LiMgBO$_{3}$ [P-1, triclinic]
functional: r2SCAN meta-GGA
energy of formation: -2.71 eV per atom

Li4CuCl5 [C2/m]
functional: r2SCAN meta-GGA
energy of formation: -1.73 eV per atom

Rb$_{2}$AcUSe$_{4}$ [R-3m, rhombohedral]
functional: GGA-PBE
energy of formation: -1.49 eV per atom

Sc$_{2}$C [R-3m, rhombohedral]
functional: r2SCAN meta-GGA
energy of formation: -0.58 eV per atom

CdSiN$_{2}$ [Pna2$_{1}$, orthorhombic]
functional: r2SCAN meta-GGA
energy of formation: -0.73 eV per atom

Ca$_{2}$Fe$_{2}$Si$_{2}$N [C2/m, monoclinic]
functional: r2SCAN meta-GGA
energy of formation: -0.58 eV per atom

CsAgF$_{4}$ [I4/mcm, tetragonal]
functional: r²SCAN+rVV10
energy of formation: -1.93 eV per atom

Mn$_{7}$O$_{12}$ [P-1, triclinic]
functional: GGA-PBE
energy of formation: -1.66 eV per atom

K$_{2}$PdO$_{3}$ [C2/m, monoclinic]
functional: GGA-PBE
energy of formation: -0.88 eV per atom

MnTeO$_{3}$ [Pnma, orthorhombic]
functional: r2SCAN meta-GGA
energy of formation: -1.44 eV per atom

Ca4Bi2O [I4/mmm]
functional: r²SCAN+rVV10
energy of formation: -1.76 eV per atom

Ba$_{2}$LaCu$_{3}$O$_{7}$ [Pmmm, orthorhombic]
functional: r2SCAN meta-GGA
energy of formation: -2.03 eV per atom

AcCrAsH [P4/nmm, tetragonal]
functional: r2SCAN meta-GGA
energy of formation: -0.89 eV per atom

GeTa$_{4}$Te$_{4}$ [Ibam, orthorhombic]
functional: r²SCAN+rVV10
energy of formation: -0.41 eV per atom

Ba$_{3}$Zn$_{3}$(TeO$_{6}$)(PO$_{4}$)$_{2}$ [P321, trigonal]
functional: HSE06 hybrid DFT
energy of formation: -2.31 eV per atom

RbLiAgCl$_{3}$ [Cc, monoclinic]
functional: HSE06 hybrid DFT
energy of formation: -1.55 eV per atom